Computed values

With DFT (r2SCAN), we obtain for Zn_Al at the Σ5 (310)[001] STGB of CsCl-type NiAl (1 solute atom per 0.78 nm²) (remark: not checked against measurements; the host has moments that may be an artifact) a Δ(2γ_int) per solute atom in the Rice-Wang model, solute in the as-cleaved position (negative = embrittling) of 0.19 eV, a Δ(2γ_int), solute left at its as-cleaved site of 0.04 J/m2 and an E_seg^FS (substitutional in bulk NiAl → as-cleaved surface site, negative = bound) of -0.14 eV.
With RPBE, we obtain for Cl at the Sc site in the (111)-oriented Al3Sc/TiN coincidence-lattice interface with N-terminated TiN (1 solute per 0.87 nm², 1:4 surface unit cell match, twist angle 0°, TiN strain -3.4% and -3.4%) (remark: the same calculation in r2SCAN missed its lab check; an idealized interface, with no sites tried inside the TiN; the conductor would break within itself first) a solute-induced change in the work of separation per solute atom in the Rice-Wang model, solute on the Al3Sc side after fracture (negative = embrittling) of -1.87 eV.
With DFT-PBEsol, we obtain for interstitial B at the metastable form of the coincidence interface of tetragonal MoSi2(110) with O-terminated α-quartz SiO2(0001) (1 solute per 1.59 nm², 9:7 surface unit cell match, twist angle 19°, SiO2 strain 4.4% and 4%) (remark: the same calculation in r2SCAN missed its lab check; an idealized interface, with no sites tried inside the SiO2; the partner has distorted; the clean interface may be only metastable; the conductor would break within itself first; the fracture surfaces are metastable; the bare oxygen-rich face may have a lower form) a solute-induced change in the work of separation per solute atom in the Rice-Wang model, solute on the MoSi2 side after fracture (negative = embrittling) of -0.25 eV.
With DFT (r2SCAN), we obtain for phosphorus at the Σ9 (114)[1-10] symmetric tilt grain boundary in bcc molybdenum (1 solute atom per 0.84 nm²) (remark: only its sign was checked against measurements) a Rice-Wang change in work of separation per solute atom, solute at its most stable site on either fracture surface (negative if embrittling) of -1.06 eV and a solute-induced change in work of separation, with the solute at its most stable site on either fracture surface of -0.20 J/m2.
With DFT-PBEsol, we obtain for chlorine at the Σ7 (321)[-111] symmetric tilt grain boundary in fcc rhodium (1 solute atom per 0.81 nm²) (remark: only its sign in r2SCAN was checked against measurements) a Rice-Wang change in work of separation per solute atom, solute at its most stable site on either fracture surface (negative if embrittling) of -3.49 eV.
Calculations on interstitial O at the coincidence interface of Al3Sc(111) with Si-terminated 3C-SiC(111) (1 solute per 1.16 nm², 4:13 surface unit cell match, twist angle 13.9°, SiC strain 4.1% and 4.1%) with RPBE (remark: the same calculation in r2SCAN missed its lab check; an idealized interface, with no sites tried inside the SiC; the conductor would break within itself first; includes a transfer of charge that parted faces wouldn't have) yield a solute-induced change in the work of separation per solute atom in the Rice-Wang model, solute on the SiC side after fracture (negative = embrittling) of 0.57 eV.
With DFT-PBEsol, we obtain for Zn_Al at the Σ5 (310)[001] STGB of CsCl-type RuAl (1 solute atom per 0.84 nm²) (remark: not checked against measurements) a Rice-Wang change in work of separation per solute atom, solute at its most stable site on either fracture surface (negative if embrittling) of -0.06 eV.
With RPBE, we obtain for Ti at the coincidence boundary between Cu (111) and 3C-SiC (-1-1-1) terminated by C (1 solute per 0.72 nm², 13:9 surface unit cell match, twist angle 13.9°, SiC strain -1.4% and -1.4%) (remark: the same calculation in r2SCAN missed its lab check; an idealized interface, with no sites tried inside the SiC) a change in Griffith work of interfacial separation per solute atom (Rice-Wang, negative if embrittling), solute on the copper fracture surface of 1.65 eV.
With DFT (r2SCAN), we obtain for W→Al substitution (W in place of Al) at the Σ3 (111)[1-10] symmetric tilt GB in CsCl-structure IrAl (1 solute atom per 0.62 nm²) (remark: not checked against measurements; the fracture surfaces are metastable) a Rice-Wang change in work of separation per solute atom, solute at its most stable site on either fracture surface (negative if embrittling) of 0.25 eV, a solute-induced change in work of separation, with the solute at its most stable site on either fracture surface of 0.06 J/m2 and a surface segregation energy from a substitutional site in bulk IrAl, solute at its most stable site on either fracture surface (negative if bound) of -2.73 eV.
Calculations on interstitial F at the coincidence interface of RuAl(110) with Ta-terminated WC-type TaN(0001) (one solute atom per 1.51 nm², matched at 6:10 surface cells, rotated by 24.7°, TaN strained by 1.6% and -0.5%) with RPBE (remark: the same calculation in r2SCAN missed its lab check; an idealized interface, with no sites tried inside the TaN; the conductor would break within itself first) yield a solute-induced change in the work of separation per solute atom in the Rice-Wang model, solute on the RuAl side after fracture (negative = embrittling) of -2.52 eV.
With RPBE, we obtain for Si occupying Al sites at the coincidence-lattice interface of Al3Sc(111) against Ta-terminated TaN(0001) (WC structure) (1 solute per 0.87 nm², 1:4 surface unit cell match, twist angle 0°, TaN strain -1.6% and -1.6%) (remark: the same calculation in r2SCAN missed its lab check; an idealized interface, with no sites tried inside the TaN; the conductor would break within itself first) a solute-induced change in the work of separation per solute atom in the Rice-Wang model, solute on the TaN side after fracture (negative = embrittling) of 0.30 eV.
With DFT-PBEsol, we obtain for O_i at the (111) twin boundary in MnP-type NiSi (1 solute atom per 1.14 nm²) (remark: not checked against measurements; the cut leaves faces that lie above the crystal's plain ones) a Rice-Wang change in work of separation per solute atom, solute at its most stable site on either fracture surface (negative if embrittling) of -1.99 eV.
With rev-vdW-DF2, we obtain for Cl substituting for Cu at the coincidence interface of Al-terminated θ-CuAl2(001) with two sheets of graphene (1 solute atom/1.08 nm², supercell matching 3:20 surface cells, rotation θ = 15°, ε(graphene) = 3.5%, -0.4%) (remark: the same calculation in r2SCAN missed its lab check; an idealized interface, with no sites tried inside the graphene) a solute-induced change in the work of separation per solute atom in the Rice-Wang model, solute on the CuAl2 side after fracture (negative = embrittling) of -0.50 eV.
Calculations on B at the Cu/TiN coincidence phase boundary with (111) planes facing each other and N-terminated TiN (1 solute per 0.66 nm², 4:3 surface unit cell match, twist angle 30°, TiN strain -2.4% and -2.4%) with RPBE (remark: the same calculation in r2SCAN missed its lab check; an idealized interface, with no sites tried inside the TiN) yield a solute-induced change in the work of separation per solute atom in the Rice-Wang model, solute on the TiN side after fracture (negative = embrittling) of -1.52 eV.
Calculations on interstitial O at the coincidence interface of C54 TiSi2(001) with Ru(0001) (one solute atom per 0.79 nm², matched at 1:3 surface cells, rotated by 29.9°, Ru strained by 2% and 1.4%, with a the shortest axis and c the longest) with DFT (r2SCAN) (remark: this method missed its lab check; an idealized interface, with no sites tried inside the Ru; the conductor would break within itself first) yield a change in Griffith work of interfacial separation per solute atom (Rice-Wang, negative if embrittling), solute on the ruthenium fracture surface of -1.51 eV and a W_sep(segregated) − W_sep(clean), solute on the Ru free surface of -0.31 J/m2.
Calculations on interfacial B in the Mo(110)/N-TaN(0001) coincidence interface (N-terminated TaN, WC structure type) (1 solute per 1.05 nm², 15:14 surface unit cell match, twist angle 0.4°, TaN strain 1.4% and -0.7%) with DFT-PBEsol (remark: the same calculation in r2SCAN missed its lab check; an idealized interface, with no sites tried inside the TaN; the fracture surfaces are metastable) yield a change in Griffith work of interfacial separation per solute atom (Rice-Wang, negative if embrittling), solute on the molybdenum fracture surface of -0.86 eV.